When Na2HgO2(001)/InSe(0001) (P63/mmc) is calculated with r2SCAN+rVV10, the work of interfacial separation is 0.250 J m-2, the shortest film–substrate distance is 3.02 Å and the interfacial dipole is -0.467 eV.
When Hf3Ge2(110)/cubic BN(110) is calculated with r2SCAN+rVV10, the shortest film–substrate distance is 1.99 Å and the interfacial dipole is -1.03 eV.
When AgCl(110)/IrP3(110), lattice match 2 is calculated with r2SCAN+rVV10, the work of interfacial separation is 1.34 J m-2, the shortest film–substrate distance is 2.35 Å and the interfacial dipole is 1.21 eV.
We ran r2SCAN+rVV10 on I4/mmm Ca4As2O(001) on Fd-3m Ge(100) and found that its work of interfacial separation is 0.962 J m-2, its shortest film–substrate distance is 2.58 Å and its interfacial dipole is -1.66 eV.
We ran r2SCAN+rVV10 with HSE06 band edges on Ni3Se2(01-12) deposited on CuAlS2(110) (remark: this method failed a lab check: a barrier's change between two metals on one substrate) and found that its n-type Schottky barrier is 2.04 eV and its p-type Schottky barrier is 1.10 eV.
We ran r2SCAN+rVV10 on Pd5InTe2 in I4/mmm (partner: SrTiO3(001)) and found that its adhesion energy per unit area on SrTiO3(001) at the r²SCAN+rVV10 level is 0.48 J m-2.
When P-6m2 TaN(11-20) on P63mc ZnO(11-20) is calculated with r2SCAN+rVV10 (remark: this method failed a lab check: work of separation), the work of interfacial separation is 2.71 J m-2.
We ran HSE06 with r2SCAN's spin-orbit shift on a bilayer with PtSSe on top of MoxW1−xTe2 (x = 0.5) and found that its calculated band gap of Mo0.5W0.5Te2 is 1.29 eV and its calculated band gap of PtSSe is 2.11 eV.
We ran r2SCAN+rVV10 with HSE06 band edges on cubic ZnS(100)/CaO(100) and found that its VBO (ZnS relative to CaO) is 1.17 eV and its CBO (ZnS relative to CaO) is -0.734 eV.
When BaPd(010) deposited on KCl(100) is calculated with r2SCAN+rVV10 with HSE06 band edges (remark: this method failed a lab check: a barrier's change between two metals on one substrate), the n-type Schottky barrier is 0.858 eV and the p-type Schottky barrier is 5.74 eV.
When Nd(0001)/CaF2(111), lattice match 2 is calculated with r2SCAN+rVV10, the shortest film–substrate distance is 2.43 Å and the interfacial dipole is 1.38 eV.
When V5AlC2 in Immm is calculated with DFT (r2SCAN), the shear modulus μ is 106 GPa and the elastic modulus is 274 GPa.
When KZnF3(100)/tetragonal PbTiO3(100) is calculated with r2SCAN+rVV10 with HSE06 band edges, the VBO (KZnF3 relative to PbTiO3) is -2.75 eV and the CBO (KZnF3 relative to PbTiO3) is 0.769 eV.
When ZnO(11-20)/Ta3N5(110) is calculated with r2SCAN+rVV10, the work of interfacial separation is 1.61 J m-2, the shortest film–substrate distance is 1.97 Å and the interfacial dipole is 0.191 eV.
We ran DFT (r2SCAN) on La dissolved in Ag at 900 K and found that its free energy of grain boundary segregation is -0.902 eV, its segregation energy at the most favourable site is -1.13 eV and its misfit volume ΔV is 19.2 Å3.
We ran r2SCAN+rVV10 with HSE06 band edges on KCl(100)/HgI2(001), lattice match 2 and found that its VBO (KCl relative to HgI2) is -0.954 eV and its CBO (KCl relative to HgI2) is 3.87 eV.
When La2O2S(0001)/trigonal Pr2O3(0001) is calculated with r2SCAN+rVV10, the work of interfacial separation is 1.97 J m-2, the shortest film–substrate distance is 2.44 Å and the interfacial dipole is 0.00435 eV.
We ran r2SCAN+rVV10 on Ir(110)/MgO(100), lattice match 2 (remark: this method failed a lab check: work of separation) and found that its work of interfacial separation is 1.25 J m-2.
When the Ni(001)/MgGa2O4(001) interface is calculated with r2SCAN+rVV10, the metal–substrate distance is 2.07 Å.
When BaAg2(112)/PtIn2(110), lattice match 2 is calculated with r2SCAN+rVV10, the work of interfacial separation is 1.53 J m-2, the shortest film–substrate distance is 2.72 Å and the ΔΦ (BaAg2 relative to PtIn2) is -1.66 eV.
We ran r2SCAN+rVV10 on R-3c Ga2O3(01-12) on I-42d CuBS2(101) and found that its work of interfacial separation is 0.943 J m-2, its shortest film–substrate distance is 1.36 Å and its interfacial dipole is -0.473 eV.
We ran r2SCAN+rVV10 on IrGe(001)/CaS(100) (remark: this method failed a lab check: work of separation) and found that its work of interfacial separation is 0.762 J m-2.
When LuNbO4(010)/TeO2(110) is calculated with r2SCAN+rVV10, the work of interfacial separation is 0.580 J m-2, the shortest film–substrate distance is 2.23 Å and the interfacial dipole is 0.799 eV.
We ran a dielectric-dependent hybrid+SOC on NaSbO3/PbTi0.25Ge0.75O3 on SrTiO3(001) (remark: this method failed a lab check: barrier for electrons) and found that its CBO (PbTi0.25Ge0.75O3 relative to NaSbO3) is 1.06 eV.